Simulation summary

Calculations on face-centered cubic Ru with r2SCAN yield a DOS near E_F (about ±0.4 eV) of 1.045 states/eV per atom, a Hill shear modulus of 197.3 GPa, a VRH-averaged elastic modulus E of 494.2 GPa, a stiffness matrix element C11 of 501.2 GPa, a stiffness matrix element C12 of 248.8 GPa and a stiffness matrix element C44 of 266.1 GPa. When Ru (P63/mmc) is measured, the shear modulus is 172 GPa and the Young's modulus is 410 GPa (293 K).
Calculations on an ultrathin sheet of MnPSe3 in #12 (2 layers thick) with rev-vdW-DF2 yield an electron work function of 5.00 eV.
Calculations on LiBeAs in #129 with vdW-DF-C09 (remark: doubtful: the cell isn't fully relaxed) yield a calculated direct band gap of 1.456 eV.
Calculations on the (110) surface of L10 CoNi in P4/mmm (8.6 Å film) with r2SCAN yield a DOS near E_F (about ±0.2 eV) of 0.823 states/eV per atom, a DOS spin polarization near E_F of -68.97 % and a max. atomic spin moment m_s of 2.090 μB.
Calculations on the (10-10) HgS surface in #186 (d_slab = 7.2 Å) with LDA yield an electron affinity of 4.76 eV.
With PBE, we obtain for a neutral tellurium vacancy (V_Te) (site 5 of 5) in Ga7Te10 in #155 (supercell of 34 atoms) an average outward breathing displacement of the defect's nearest neighbours of -0.134 angstrom and a maximum host-atom displacement Δr_max of 0.867 angstrom.
With TPSS, we obtain for a neutral carbon interstitial (C_i) in SnPtTe4 in #10 (supercell of 24 atoms) a DOS near E_F (about ±0.4 eV) of 0.414 states/eV per atom.
Calculations on the (010) GeC5Si2 surface in #8 (d_slab = 6.0 Å) with HSE06@PBE yield a calculated energy band gap of 1.15 eV.